Calculated properties

Cu2MoWO7 (P-1) / PET-MAD-S 1.6 (machine-learned potential) / energy of mixing from Cu2Mo2O7 and Cu2W2O7 in the P-1 structure: -2.397 meV/atom